{"formula": "hydroxylated m-ZrO₂(-111) with 4.5 × 10¹⁴ bridging OH/cm²", "case": "reaction C2H3O2* + H2 → AcOH + H* at a full inhibitor layer of acetic acid (bound by AcOH + OH* → C2H3O2* + H2O; 4.5 per nm²), 1.33 nm² cell", "xc": "r2SCAN+rVV10", "remark": "this method missed its lab check on layers' densities and losses", "reaction energy (from the separated reactants to the adsorbed products) [eV]": 0.94, "reaction energy (from the separated reactants to the separated products) [eV]": 2.31, "desorption energy of the gaseous product [eV]": 1.37}
{"formula": "amorphous HfO2 with 6.7 OH per nm²", "case": "reaction [C6H5S]* + HfCl4 → Cl* + [C6H5S]HfCl3 at a full inhibitor layer of benzenethiol (bound by PhSH + OH* → C6H5S* + H2O; 4.2 per nm²), 1.19 nm² cell", "xc": "rev-vdW-DF2//r2SCAN+rVV10", "remark": "not checked against measurements; in the adsorbed product the ligand only bridges to the surface; one patch of a glass that a learned potential made; other bonds change too", "reaction energy (from the separated reactants to the adsorbed products) [eV]": -0.55}
{"formula": "the reaction SiH2CH2CHCH2* → CH2CHCH2* + SiH2* on Si-terminated PtSi(011) (axes b < a < c)", "xc": "rev-vdW-DF2", "remark": "not checked against measurements", "reaction energy (each species adsorbed separately) [eV]": 0.16}
{"formula": "reaction Ru(CH2CHCHCH2)(PhEt)* + O* → Ru(CH2CHCHCH)(PhEt)* + OH* on Ru(0001)", "case": "PhEt: ethylbenzene", "xc": "RPBE//rev-vdW-DF2", "remark": "this method puts whole depositions too far uphill", "reaction energy (each species adsorbed separately) [eV]": -0.47}
{"formula": "bare tungsten(110)", "case": "reaction MoO2Cl2 → MoO2Cl* + Cl* at a full inhibitor layer of trimethoxy(propyl)silane (bound by Si(nPr)(OMe)3 → SiC5H13O2* + CH2O* + ½ H2; 2.0 per nm²), 1.48 nm² cell", "xc": "rev-vdW-DF2//r2SCAN+rVV10", "remark": "not checked against measurements; the inhibitors move aside, over an unknown barrier", "reaction energy (from the separated reactants to the adsorbed products) [eV]": -1.93}
{"formula": "CoH(PF₃)* → Co(PF₃)* + H* on Co/Si-terminated CoSi(100)", "xc": "optB88-vdW//rev-vdW-DF2", "remark": "this method puts whole depositions too far uphill", "reaction energy (each species adsorbed separately) [eV]": 0.44}
{"formula": "NiSi₂(111), Si-terminated: cyclo[C(CH)CCCHCH]* → CHC(C)CHCHC*", "xc": "rev-vdW-DF2", "remark": "not checked against measurements; the surface itself rearranges", "reaction energy (each species adsorbed separately) [eV]": 0.74}
{"formula": "Ir(CH₂CHCH₂)(CO)₃* + H* → Ir(CO)₃* + CH₃CHCH₂* on Ir(111)", "xc": "r2SCAN+rVV10//rev-vdW-DF2", "remark": "this method puts whole depositions too far uphill; a bond is so stretched that an adsorbate may be little more than its pieces; a ligand is bound by another atom than usual", "reaction energy (each species adsorbed separately) [eV]": 0.09}
{"formula": "dissociation of adsorbed CH₃C(O)CC(CH₃)O into adsorbed CH₃CCC(CH₃)O and O on Mo(110)", "xc": "optB88-vdW//rev-vdW-DF2", "remark": "not checked against measurements", "reaction energy (each species adsorbed separately) [eV]": -1.67}
{"formula": "OH-terminated amorphous Al₂O₃ (7.2 OH nm⁻²)", "case": "reaction O-H* + MoO2Cl2 → O-MoO2Cl* + HCl at a full inhibitor layer of HCOOH (bound by HCOOH + OH* → CHO2* + H2O; 4.5 per nm²), less one molecule per cell,, 1.11 nm² cell", "xc": "ωB97M-V//r2SCAN+rVV10", "remark": "not checked against measurements; one patch of a glass that a learned potential made; the slab has a lower form", "reaction energy (from the separated reactants to the adsorbed products) [eV]": -0.17, "reaction energy (from the separated reactants to the separated products) [eV]": 0.35}
{"formula": "reaction cyclo[CCHCHCHCHCH]* → CHCHCHCHCHC* on N/Ti-terminated TiN(100)", "xc": "RPBE//rev-vdW-DF2", "remark": "not checked against measurements", "reaction energy (each species adsorbed separately) [eV]": 2.55}
{"formula": "reaction AlCpI* → Al(Cp)* + I* on Al/Sc-terminated Al3Sc(111)", "xc": "RPBE//rev-vdW-DF2", "remark": "this method puts whole depositions too far uphill", "reaction energy (each species adsorbed separately) [eV]": -0.42}
{"formula": "CH₃CNCH₂* → CH₃CNCH* + H* on Al/Ir-terminated IrAl(110)", "xc": "r2SCAN+rVV10//rev-vdW-DF2", "remark": "not checked against measurements", "reaction energy (each species adsorbed separately) [eV]": -0.54}
{"formula": "SiH₃N(CH₃)₂(ads) → N(CH₃)₂(ads) + SiH₃(ads) on C54-phase TiSi₂(111) with Si termination", "xc": "r2SCAN+rVV10//rev-vdW-DF2", "remark": "not checked against measurements", "reaction energy (each species adsorbed separately) [eV]": -0.03}
{"formula": "bare copper(111)", "case": "reaction IiPr → C9H15N2* + H* (by C-H scission; IiPr = 1,3-diisopropylimidazol-2-ylidene), 1.48 nm² cell", "xc": "rev-vdW-DF2//r2SCAN+rVV10", "remark": "not checked against measurements", "reaction energy (from the separated reactants to the adsorbed products, with the surface annealed) [eV]": -1.18}
{"formula": "splitting of chemisorbed SiClF₃ into adsorbed SiF₃ and a chlorine adatom on Si-terminated Mo₃Si(110)", "xc": "r2SCAN+rVV10//rev-vdW-DF2", "remark": "not checked against measurements", "reaction energy (each species adsorbed separately) [eV]": -0.60}